As–Se glass (50 at.% As and 50 at.% Se)
functional: r2SCAN with HSE06's shift
remark: a learned potential made the glass
n(1550 nm): 3.058